{"formula": "Au3Ge", "sg": "Imm2", "xc": "rMS-RPBEl", "V/N [Å^3/atom]": 17.9}
{"formula": "Li2MgSnTe4", "sg": "No. 82", "xc": "DFT (PBEsol)", "V/N [Å^3/atom]": 32.3}
{"formula": "SrCaMn8As4", "sg": "No. 10", "xc": "r2SCAN+rVV10", "remark": "doubtful: the cells may be in different spin or electronic states, so their differences needn't come from the stated change", "density of electronic states g(E) within roughly 0.4 eV on either side of the Fermi level [states/eV per atom]": 0.577, "spin polarisation in the vicinity of the Fermi level [%]": -23.80, "largest atomic spin magnetic moment [Bohr magnetons]": 3.774}
{"formula": "stannite-type Cu2ZnGeS4", "case": "applied [001]–[100] shear of +4.5%", "xc": "DFT (r2SCAN)", "strong-absorption onset (α = 10 μm⁻¹) [eV]": 1.840, "R(589 nm) [%]": 26.46, "589 nm refractive index": 2.972, "k at 589 nm": 0.624, "193 nm refractive index": 2.435, "k at 193 nm": 1.565, "experimental value": "unstrained Cu2ZnGeS4 (phase not stated): refractive index = 2.65 (at 886 nm, at photon energy 1.4 eV)"}
{"formula": "Cr3C2", "sg": "No. 62", "case": "at a pressure of 3 GPa", "xc": "OFR2", "density of electronic states g(E) within roughly 0.4 eV on either side of the Fermi level [states/eV per atom]": 0.684}
{"formula": "Sc3TiPd4", "sg": "No. 139", "xc": "DFT (r2SCAN)", "V/N [Å^3/atom]": 17.4}
{"formula": "Mn4CoAl5", "sg": "No. 123", "xc": "PBEsol+DMFT", "maximum PM-phase persistent d-shell moment [Bohr magnetons]": 2.563, "largest instantaneous d-shell magnetic moment [Bohr magnetons]": 2.967}
{"formula": "LuVNO", "sg": "P4/mmm", "case": "+4.5% biaxial strain in the (001) plane, other dimensions held", "xc": "DFT (r2SCAN)", "largest atomic spin magnetic moment [Bohr magnetons]": 2.451, "E_strained − E_unstrained [meV per atom]": 58.92, "mean in-plane normal stress in the tension-positive convention [GPa]": 16.37}